a ZnTe/Hg0.1875Cd0.5Mg0.3125S0.5Se0.5 heterostructure, strained to InP (001) was studied in HSE06 + SOC, where its electron barrier from the first layer into the second equals -1.45 eV, its hole barrier from the first layer into the second equals 1.29 eV, its theoretical first layer's gap equals 2.02 eV and its theoretical second layer's gap equals 1.86 eV.

a film of Ir(100) (Fm-3m) on NaBr(100) (Fm-3m) was studied in r2SCAN+rVV10, where its shortest distance across equals 2.81 Å and its interface dipole equals 2.22 eV.

a film of SnS2(0001) (P-3m1) on K2S3(110) (Cmc2_1) was studied in r2SCAN+rVV10, where its work of separation equals 0.272 J/m², its shortest distance across equals 3.17 Å and its interface dipole equals 1.37 eV.

Ni3CuBe2Zn (space group I4mm) (partner: GaN(10-10)) was studied in DFT-r2SCAN, where its work of adhesion to GaN(10−10) by r2SCAN equals 1.63 J/m² and its wetting ratio with GaN(10−10) by r2SCAN equals 0.54.

Li2O(111) (Fm-3m) on top of CeO2(111) (Fm-3m) was studied in r2SCAN+rVV10 with HSE06 band edges, where its valence offset (film less substrate) equals 1.40 eV and its conduction offset (film less substrate) equals 4.59 eV.

a film of NaCl(100) (Fm-3m) on PrOCl(001) (P4/nmm), lattice match 2 was studied in r2SCAN+rVV10, where its work of separation equals 0.171 J/m², its shortest distance across equals 3.29 Å and its interface dipole equals -0.0431 eV.

Within r2SCAN with HSE06 band edges, a Pt/Ge(110) stack is found to have an electron barrier of 0.622 eV and a hole barrier of 0.0304 eV. Experimentally, Pt on Ge has a Schottky barrier for electrons of 0.58 eV (n-type, I-V).

NH4NaLi2Lu3Be2F17 (space group R3) was studied in an optimally tuned hybrid (PBE-based), where its tuned share of exact exchange at short range equals 45.5 % and its spread of the Wannier function that it's tuned on equals 0.58 Å².